compound, symmetry, functional, result
AlGeTe, R-3m, "r2SCAN+D4, averaged at 300 K", avg. m_h* 0.36 m₀
NaMn2SbSe, I4mm, "r2SCAN+rVV10, averaged at 300 K", avg. m_h* 0.41 m₀
ordered Mg0.5Zn0.5O, I4_1/amd, "PBE, averaged at 300 K", avg. m_h* 0.977 m₀
Lu3InGe4O14, R-3m, "r2SCAN, averaged at 300 K", avg. m_h* 2.20 m₀
Zr2N2S, P-3m1, "r2SCAN, averaged at 300 K", avg. m_h* 0.50 m₀
ordered Sc0.5Ga0.5N, P3m1, "r2SCAN+rVV10, averaged at 300 K", avg. m_h* 0.83 m₀
AgScSe2, P-42_1m, "r2SCAN, averaged at 300 K", avg. m_h* 0.51 m₀
ZrSnO4, P2/c, "r2SCAN+rVV10, averaged at 300 K", avg. m_h* 2.88 m₀
SrAl2Te4, I422, "r2SCAN+rVV10, averaged at 300 K", avg. m_h* 0.58 m₀
Sr3PbSe4, I4/mmm, "r2SCAN+rVV10, averaged at 300 K", avg. m_h* 0.29 m₀
CaZn2As2, P-3m1, "r2SCAN+rVV10, averaged at 300 K", avg. m_h* 0.33 m₀
AuAlSe2, Ibam, "r2SCAN+D4, averaged at 300 K", avg. m_h* 0.33 m₀
K2NiF4-type Ca2GeO4, I4/mmm, "a calculation of effective masses (r2SCAN on HSE06's structure, without spin-orbit coupling)", avg. m_h* 1.42 m₀; DOS effective mass of electrons m_de 0.45 m₀; electron effective mass in the lightest direction 0.40 m₀; electron effective mass in the heaviest direction 0.62 m₀; interband spacing to the next-higher band at the electron band edge 1.45 eV; hole DOS mass 2.99 m₀
KCrSnS4, P2/m, "r2SCAN, averaged at 300 K", avg. m_h* 1.27 m₀
Li2BaSiSe4, I-42m, "r2SCAN+rVV10, averaged at 300 K", avg. m_h* 0.79 m₀
Na2ZrTeO6, P2_1/c, "r2SCAN, averaged at 300 K", avg. m_h* 4.18 m₀
α-vanadium pentoxide, -, "r2SCAN+rVV10, averaged at 300 K", avg. m_h* 2.59 m₀
Sr2SnSiO6, Fm-3m, "a calculation of effective masses (r2SCAN on HSE06's structure, without spin-orbit coupling)", avg. m_h* 1.72 m₀; DOS effective mass of electrons m_de 0.30 m₀; electron effective mass in the lightest direction 0.30 m₀; electron effective mass in the heaviest direction 0.30 m₀; interband spacing to the next-higher band at the electron band edge 3.24 eV; hole DOS mass 4.77 m₀
TlCa2Nb3O10, P2_1/c, "r2SCAN, averaged at 300 K", avg. m_h* 2.04 m₀
In2ZrS4Cl2, C2/m, "r2SCAN+rVV10, averaged at 300 K", avg. m_h* 0.98 m₀
BaCdAs2O7, P-1, "r2SCAN, averaged at 300 K", avg. m_h* 2.74 m₀
CsPb2Nb3O10, P4/mmm, "r2SCAN, averaged at 300 K", avg. m_h* 0.78 m₀
CaCdO2, R-3m, "r2SCAN, averaged at 300 K", avg. m_h* 1.087 m₀
MgGeI4, P2_1/m, "r2SCAN+rVV10, averaged at 300 K", avg. m_h* 1.95 m₀